Computed values

When Co2MnGe [Fm-3m] is calculated with r²SCAN, the density is 8.87 g/cm³, the energy above competing phases is -44 meV/atom, the cohesive energy is 4.41 eV/atom and the states at Fermi level is 0.31 per eV per atom. We ran r2SCAN+rVV10 on STeTi [P3m1] and found that its net moment is 0.00 μB per atom. We ran vdW-DF-cx on SbSn4Te7 [P-3m1] and found that its net moment is 0.00 μB per atom. We ran r2SCAN+U on GaVO4 [C2/m] and found that its energy of formation is -2.24 eV per atom.